interstitial H in amorphous Al-Sn-Zn oxide (Al:Sn:Zn = 1:2:4) (charge -1, as a hydroxyl whose O is bonded to Zn at 1.99 Å, Zn at 2.08 Å, with the next O 2.1 Å from H) was studied in r²SCAN (remark: a learned potential made the glass; this method's wavenumbers just missed their lab check), where its harmonic O-H stretch wavenumber equals 3727 cm-1, its O-H bond length equals 0.964 Å and its Bader charge of H equals 0.56 e.
H interstitial in amorphous In-Ga-Sn-O (In:Ga:Sn = 4:1:1) (charge state q = -1, hydroxyl with r(O–In) = 2.17, 2.21, 2.51 Å and r(H···O) = 1.81 Å to the next O) was studied in r²SCAN (remark: a learned potential made the glass; this method's wavenumbers just missed their lab check), where its harmonic O-H stretch wavenumber equals 3535 cm-1, its O-H bond length equals 0.974 Å and its Bader charge of H equals 0.59 e.
interstitial H in amorphous In-Mg-Zn oxide (In:Mg:Zn = 3:1:2) (charge +1, as a hydroxyl whose O is bonded to In at 2.20 Å, In at 2.22 Å, Mg at 2.22 Å, with the next O 2.03 Å from H) was studied in r²SCAN (remark: a learned potential made the glass; this method's wavenumbers just missed their lab check), where its harmonic O-H stretch wavenumber equals 3486 cm-1, its O-H bond length equals 0.978 Å and its Bader charge of H equals 0.59 e.
Within r²SCAN, H interstitial in amorphous Ga-Sn-Zn-O (Ga:Sn:Zn = 1:2:4) (q = -1, O–H group with O–Sn = 2.08, 2.08 Å and H···O = 2.45 Å to the next O) (remark: a learned potential made the glass; this method's wavenumbers just missed their lab check) is found to have a harmonic O-H stretch wavenumber of 3607 cm-1, a O-H bond length of 0.974 Å and a Bader charge of H of 0.62 e.
H interstitial in amorphous In-Al-Zn-O (In:Al:Zn = 3:1:2) (q = +1, H attached to an O that binds Zn at 2.07 Å, Zn at 2.19 Å and In at 2.24 Å, with the second-nearest O 1.95 Å from H) was studied in r²SCAN (remark: a learned potential made the glass; this method's wavenumbers just missed their lab check), where its harmonic O-H stretch wavenumber equals 3576 cm-1, its O-H bond length equals 0.973 Å and its Bader charge of H equals 0.59 e.
H at an interstitial site of a-InGaSnZnO (In:Ga:Sn:Zn = 2:1:1:2) (q = +1, H attached to an O that binds Zn at 2.08 Å, In at 2.13 Å and In at 2.42 Å, with the second-nearest O 1.73 Å from H) was studied in r²SCAN (remark: a learned potential made the glass; this method's wavenumbers just missed their lab check), where its harmonic O-H stretch wavenumber equals 3239 cm-1, its O-H bond length equals 0.991 Å and its Bader charge of H equals 0.62 e.